crystal  system  method  shortest Ti–O(hydroxide) distance [angstrom]  d_max(Ti–OH) [angstrom]  Ti–OH₂ distance [angstrom]
[Ti(OH)4(H2O)]− in water  trigonal bipyramidal, doublet  B3LYP-D4/C-PCM with no outer waters  1.944  1.984  2.277